{"formula": "the third intermediate in the aqueous cleavage of the Si-N bond of Si(OSiH3)3-NHSiH3 (a cluster model of silicon oxynitride) by water (helped by NH3)", "case": "3 further explicit waters, etchant at 1 mol/L, associative path; at this point: adduct", "xc": "B3LYP-D4/C-PCM", "distance between the central Si and the leaving N [Å]": 2.040}
{"formula": "hydroxylated α-cristobalite SiO2(101) (single silanols, 4.9 OH/nm²)", "case": "band of the Si-O stretch of OH bonded to Si (mixed with the motion of the slab's own bonds; bend of OH bonded to Si; the higher in wavenumber of 2 such; 2 modes per cell) at the reacting site before the step O-MoCl4* + BEt3 → O-MoEtCl3* + BEt2Cl (earlier: MoCl5 binds at O-H and loses Cl as HCl), 1.6 nm² surface cell", "xc": "PBEsol", "remark": "not checked against measurements", "per-cell infrared absorption intensity for light polarized normal to the surface [km/mol]": 210}
{"formula": "one In atom adsorbed on 6% biaxially tensile-strained free-standing pristine monolayer 1H-MoS2", "xc": "r2SCAN+rVV10", "remark": "not checked against measurements", "Eb for penetration through the sheet, from the landing site [eV]": 3.56}
{"formula": "Al-doped rutile TiO2 with 2 Al replacing Ti and 1 O vacancy per 8 formula units", "case": "lowest arrangement found, (110) film strained 50% of the way to the lattice of SnO2, space group P1", "xc": "PBEsol", "remark": "not checked against measurements; the film keeps a shear from its dopants' order; its symmetry isn't settled", "basal-parameter misfit strain imposed on the film plane (+ tensile, − compressive) [%]": 2.43, "strain applied to the film plane via the c lattice parameter (tension positive) [%]": 4.48}
{"formula": "hydroxylated (0001) surface of α-Al2O3 with OH coverages of 5.1 nm⁻² (terminal) and 5.1 nm⁻² (bridging)", "case": "C atom (bonded to 2 H, O and C) of intact adsorbed EtOH, surface coverage 0.73 nm⁻²", "xc": "HSE06 ΔSCF on r2SCAN+rVV10 geometries", "remark": "not checked against measurements; a bond of the surface opens", "shift in C 1s binding energy relative to C bonded to 2 H, O and C in gas-phase ethanol [eV]": 1.05}
{"formula": "single Pt adatom at a close-packed step on vicinal Au(100)", "xc": "PBEsol", "remark": "the same calculation in r2SCAN+rVV10 missed its lab check on metal adatoms; the adatom is metastable, as it's lower once it enters or rearranges the surface", "energy change on adsorbing a free atom at the step's foot (negative if bound) [eV]": -5.346}
{"formula": "amorphous Ga-Zn oxide (Ga:Zn = 1:2)", "case": "Zn atom (bonded to 4 O; 3.88 Å from the defect) at interstitial H (charge -1; as H on metal; nearest metals Zn at 1.6 Å, Zn at 1.7 Å, Ga at 2.5 Å, Zn at 2.9 Å and Zn at 2.9 Å)", "xc": "r²SCAN", "remark": "not checked against measurements; a learned potential made the glass; usually not the lowest form at this charge; includes a lasting rearrangement of the glass; without the cell's charged background, about 0.2 eV higher per unit of positive charge; with the core hole its sign may differ", "ΔEB(Zn 1s, initial state) with respect to the pristine-film Zn average [eV]": -0.55, "initial-state Zn 1s core-level binding energy shift relative to the same atom in the defect-free structure [eV]": 0.08}
{"formula": "GaN(10-10), with one NH2 on each top Ga and one H on each top N", "case": "gain peak (mostly the scissor of NH2 bonded to Ga) in the infrared difference spectrum (after less before, reacting groups only, field normal to the surface, 20 cm-1 line width) of the step N-H* + HfCl4 → N-HfCl3* + HCl, 1.0 nm² cell", "xc": "r2SCAN+rVV10", "remark": "the product may have lower forms", "vibrational frequency in the harmonic approximation [cm⁻¹]": 1599}
{"formula": "the reaction Ru(chd)(CO)3* → Ru(CO)3* + chd* on Al-terminated RuAl(100) precovered with 1.9 CH3CH(CH2)CH3 per nm²", "case": "1.61 nm² cell, chd: 1,3-cyclohexadiene", "xc": "harmonic transition-state theory on rev-vdW-DF2", "remark": "this method missed its lab check on clean surfaces' barriers; a lower path may have been missed; DFT didn't follow the whole path; may be too fast, as any rise to the separated fragments isn't counted", "log10 kf(200 °C) in s⁻¹": 6.8, "log10 kf(300 °C) in s⁻¹": 7.9, "log10 kf(400 °C) in s⁻¹": 8.7}
{"formula": "Zn substituting for one Ti atom at a depth of 0.8 Å in Si/Ti-terminated TiSi(210)", "case": "cell axes ordered b < c < a", "xc": "BEEF-vdW on rescaled rev-vdW-DF2 geometries", "remark": "the same calculation in rev-vdW-DF2 missed its lab check on pure metals", "substitution energy of Zn for Ti relative to bulk Zn and bulk Ti [eV]": 2.01, "seg. energy (ref. like site at depth 5.1 Å, negative favors this site) [eV]": -1.14}
{"formula": "aluminium nitride (AlN)", "case": "nearest-neighbor S_N–S_N pair, charge-state-specific ground-state geometry", "xc": "DD-r2SCAN", "remark": "the pair may not be bound; its two charges lie on unlike sites or axes; not checked against measurements", "(0/1+) thermodynamic transition level above the valence band edge [eV]": 5.76, "d(ET − EV)/dp, +1/0 level [meV/GPa]": 10, "d(EC − ET)/dp, +1/0 level [meV/GPa]": 34}
{"formula": "the aqueous cleavage of the Hf-N bond of Hf(OH)3-NHHf(OH)3 (a cluster model of the oxidised surface of a nitride of Hf) by H2O2 (keeping its O-O bond)", "case": "3 further explicit waters, etchant at 1 mol/L, a path on which the metal first binds the new group", "xc": "LC-ωPBE-D3(BJ)/SMD//B3LYP-D4", "remark": "this method missed its lab check; includes the metal's uptake of water; the metal may hold too few waters; forms with a further bridge, which can be much lower, were left out", "ΔG‡(TS1) vs. separated reactants (Hf–O formation, 25 °C) [kJ mol⁻¹]": -143.1, "Gibbs energy of the 2nd intermediate with respect to the infinitely separated reactants at 25 °C (bond retained, new group other than water coordinated to the metal) [kJ mol⁻¹]": -188.3, "G(INT3) − G(separated reactants) at 25 °C with the bond intact and a new non-water group bound to the metal [kJ mol⁻¹]": -187.7, "fourth transition-state free energy with respect to infinitely separated reactants (hafnium–nitrogen bond cleavage, 25 °C) [kJ mol⁻¹]": -117.0}
{"formula": "Ta_4 on single-layer MoSe2", "case": "without surface reaction", "xc": "rev-vdW-DF2", "remark": "the same calculation in r2SCAN+rVV10 missed its lab check; rests on an intact structure that is metastable against reacting with the surface; the flat form isn't level", "E(heaped or upright) − E(flat-lying) [eV]": -0.88}
{"formula": "amorphous indium gallium zinc oxide with an atomic ratio of In:Ga:Zn = 2:3:1", "case": "O atom (bonded to 2 In and 1 Ga at 1.81 to 2.12 Å), no defects, quench #4", "xc": "r²SCAN", "remark": "such values missed their lab check; a learned potential made the glass", "¹⁷O QCC (C_Q) [MHz]": 4.51, "η (EFG)": 0.36}
{"formula": "the aqueous conversion of [Cd(C3H3O4)(H2O)5]⁺ (octahedral, singlet, ligand bound by 1 carboxyl O, protonated at carboxyl O) to [Cd(C3H3O4)(H2O)4]⁺ (octahedral, singlet, ligand bound by 2 carboxyl O, protonated at carboxyl O)", "case": "balanced by liquid water; ligand, in any protonation state: malonate", "xc": "ωB97M-V/SMD//B3LYP-D4 with no outer waters", "remark": "not checked against measurements", "standard-state Gibbs free energy change (25 °C) [kJ mol⁻¹]": 6.6}
{"formula": "Hf(CH3NCH2)/HfSi(210) (Si termination, lattice parameters b < c < a)", "xc": "rev-vdW-DF2", "net atoms-in-molecules (AIM) charge of the adsorbate [e]": 0.32, "ΔΦ upon adsorption (1 adsorbate per 1.07 nm²) [eV]": -0.43, "largest harmonic frequency of the adsorbed species [cm⁻¹]": 2997}
{"formula": "bare MgO(100)", "case": "C atom (in C5HF6O2; bonded to O and 2 C; one of 2 alike) of reacted hexafluoroacetylacetone (enol) (split into C5HF6O2 (on Mg) and H (on O)), coverage 0.71 per nm²", "xc": "r2SCAN on r2SCAN+rVV10 geometries", "remark": "other products may be lower", "ground-state Bader charge of C [e]": 0.88}
{"formula": "Mo substituting for Al at the Σ9 (221)[1-10] symmetric tilt grain boundary in CsCl-type NiAl", "case": "1 solute atom per 0.74 nm²", "xc": "r²SCAN", "remark": "not checked against measurements", "E_seg,min (from a substitutional site in bulk NiAl, negative if bound) [eV]": -0.92}
{"formula": "HfO2/SiO2 on strained Si0.5Ge0.5(001) lattice-matched in plane to Si", "case": "O atom (bonded to 2 Si at 1.65 to 1.66 Å with an angle of 160°; 2.8 Å from the defect's centre; 2.4 Å into the amorphous SiO2 from the Si0.5Ge0.5/SiO2 interface at the channel's upper face) at a Si dangling bond (backed by one Ge, one O and one Si) with added OH (charge 0; 0.2 Å into the amorphous SiO2 from the Si0.5Ge0.5/SiO2 interface at the channel's upper face) in a stack", "xc": "PBEsol ΔSCF on HSE06 geometries", "remark": "atoms' shifts narrowly missed their lab check; one small model of the interface; the alloy is an ordered stand-in", "O 1s core-level shift relative to the same atom in the defect-free structure [eV]": 0.19, "O 1s chemical shift due to initial-state effects, relative to the same atom in the defect-free system [eV]": 0.25, "core-hole screening contribution to the O 1s shift with respect to the same atom in the absence of the defect [eV]": -0.06}
{"formula": "Co at the Σ9 (221)[1-10] symmetric tilt grain boundary in fcc Ir", "case": "substitutional solute on the Ir site, 2.25 atoms nm⁻²", "xc": "PBEsol + Landauer transport", "remark": "the same calculation in r2SCAN missed its lab check on pure metals' clean boundaries; the functionals differ widely on the added resistance; what a magnetic solute adds depends strongly on the functional; may not be converged", "spin-up RA product [fΩ m²]": 1.46, "spin-down RA product [fΩ m²]": 1.29}
{"formula": "H-terminated Si(100)-(2×1) (one H per dimer atom)", "case": "surface Si atom (bonded to H and 2 Si; 0.1 Å above the adsorbate-free surface's top heavy atom) beside adsorbed atomic H, surface coverage 0.85 nm⁻²", "xc": "r2SCAN on r2SCAN+rVV10 geometries", "remark": "a bond of the surface opens; less sure, as electrons probably drifted into a level that the hole pulls down", "Bader charge of Si with the core hole (hole charge included) [e]": -0.50, "local spin moment of Si in the presence of the core hole [Bohr magnetons]": 0.16}
{"formula": "S at the (20-21)[1-210] symmetric tilt boundary in hexagonal close-packed Ru", "case": "substitutional solute on the Ru site, 4.18 atoms nm⁻²", "xc": "PBEsol + Landauer transport", "remark": "the same calculation in r2SCAN missed its lab check on pure metals' clean boundaries; may not be converged", "additional specific resistance due to the solute [fΩ m²]": 0.227, "AR [fΩ m²]": 0.699, "average reflection probability R [%]": 51.1, "Landauer conductance per unit area [×10¹⁵ S/m²]": 0.7313}
{"formula": "NH3-facilitated water attack on cluster-modeled SiGe (Si(GeH3)3-GeH3) with Si-Ge bond rupture in an aqueous medium", "case": "associative pathway, 3 additional explicit waters, etchant concentration 1 mol/L", "xc": "PBE0-D3(BJ)/SMD//B3LYP-D4", "remark": "this method missed its lab check", "ΔG(separated reactants → product complex) at 25 °C [kJ mol⁻¹]": -2.6}
{"formula": "bare anatase TiO2(001)", "case": "recoil ejection of O from the surface, primary knock-on atom O, 0.01 Å deeper than the outermost atom, 2 O–Ti bonds to the slab, directed along the normal toward vacuum, 1.28 nm² cell, 0 K", "xc": "RPBE on r2SCAN geometries", "remark": "not checked against measurements", "E_removal (neutral O to infinite separation, unrelaxed) [eV]": 8.22}
{"formula": "reaction SiH2I2* → SiHI2* + H* on Si-terminated C54-TiSi2(111) precovered with 3.9 (Cp) per nm²", "case": "supercell area of 1.82 nm²", "xc": "RPBE//rev-vdW-DF2", "remark": "the layer has a lower arrangement that the search missed; the layer rearranges into a higher form than its reference, and a lower one may exist; any barrier to entering the layer is left out; only an estimate, as no saddle converged", "transition-state energy relative to the gas-phase reactant [eV]": 2.38}
{"formula": "a-InGaO (In:Ga = 2:1)", "case": "In atom (bonded to 5 O; to 6 O without the defect; 2.61 Å from the defect) at an O vacancy holding two H (charge +2; as one H on metal and a hydroxyl; the missing O was bonded to 1 In and 2 Ga; nearest metals Ga at 1.8 Å, Ga at 2.0 Å, In at 2.6 Å, In at 3.3 Å and In at 3.3 Å)", "xc": "LAK on r2SCAN geometries", "remark": "such values missed their lab check, which had only other elements; a learned potential made the glass; includes a lasting rearrangement of the glass", "¹¹⁵In NQCC (C_Q) [MHz]": 174}
{"formula": "H loss from Si3H8* to give SiH3SiHSiH3* and H* on the Si-terminated (110) facet of Mo3Si already carrying 7.4 Br adatoms per nm²", "case": "supercell area of 1.35 nm²", "xc": "RPBE//rev-vdW-DF2", "remark": "the saddle has no imaginary mode on a rigid slab; it binds differently on the clean surface", "transition-state energy relative to that on the clean surface, both referenced to the gas phase [eV]": 2.93}
{"formula": "cubic yttrium(III) oxide", "sg": "Ia-3", "case": "nearest-neighbor N_O–N_O pair, charge +2, spin 1, about C2 symmetry, nucleus: Y with 5 O at 2.17 to 2.28 Å and 1 N at 2.56 Å, 2.56 Å from the atom with the most spin, mean of 4 alike", "xc": "HSE06", "Voronoi spin population of the atom [electrons]": 0.027, "atomic s spin population ρs (PAW sphere) [electrons]": 0.004, "net p-electron spin within the atom's projector augmented-wave sphere [electrons]": 0.015, "atomic d spin population ρd (PAW sphere) [electrons]": 0.018, "f-orbital spin population in the atom's PAW sphere [electrons]": 0.004}
{"formula": "amorphous indium gallium zinc oxide with an atomic ratio of In:Ga:Zn = 2:1:1", "case": "O atom (bonded to 3 In and 1 Zn; 3.29 Å from the defect) at an O vacancy with one H 2.6 Å away (charge -1; as H on metal; the missing O was bonded to 1 In, 1 Ga and 2 Zn; the metals nearest to the vacant site are Ga at 1.6 Å, In at 1.7 Å, Zn at 2.2 Å, Zn at 2.3 Å and Zn at 3.6 Å)", "xc": "HSE06 on r2SCAN geometries", "remark": "such values missed their lab check; a learned potential made the glass; metals trap two of the electrons, and in HSE06 such forms are almost never as stable as charge +1", "¹⁷O QCC (C_Q) [MHz]": -2.60}
{"formula": "hafnium metal (Hf)", "sg": "P63/mmc", "case": "palladium interstitial migration", "xc": "optB86b-vdW on r2SCAN geometries", "remark": "not checked against measurements; activation energies built on it missed their lab check", "migration barrier within the (001) plane [eV]": 0.03, "activation energy for migration in three dimensions [eV]": 0.10}
{"formula": "GaAs(110) slab with 8.9 HBr per nm² adsorbed on its originally bare surface", "case": "removal of one surface atom as GaBr3(g), 1.35 nm² supercell", "xc": "r2SCAN+rVV10", "remark": "not checked against measurements; a rebuilt layer, which a real surface needn't reach; an upper bound", "removal energy at the easiest site found, with any ligands taken from the surface [eV]": 1.15}
{"formula": "amorphous In-Ga-Zn oxide (In:Ga:Zn = 5:1:6)", "case": "O atom (neighbours Ga at 1.89 Å (which has 4 O), Zn at 2.01 Å (4 O), Zn at 2.15 Å (3 O), In at 2.21 Å (6 O); 2.66 Å from the defect) at interstitial H (charge -1; as H on metal; nearest metals Zn at 1.6 Å, Zn at 1.7 Å, In at 3.1 Å, In at 3.4 Å and Zn at 3.4 Å)", "xc": "LAK ΔSCF on r2SCAN geometries", "remark": "not checked against measurements; a learned potential made the glass; usually not the lowest form at this charge; includes a lasting rearrangement of the glass; without the cell's charged background, about 0.2 eV higher per unit of positive charge", "O 1s binding energy relative to the average for oxygen in the defect-free film [eV]": 0.58}